Calculated properties

* wurtzite GaN (P63mc), N on Ga's site, charge -1, spin 1/2, about Cs symmetry, nucleus: Ga with 4 N at 1.85 to 1.97 Å, 3.65 Å from the atom with the most spin, mean of 2 alike: DD-PBE0 on HSE06 geometries ⁶⁹Ga quadrupolar coupling constant CQ -28.5 MHz, Voronoi spin population of the atom 0.000 electrons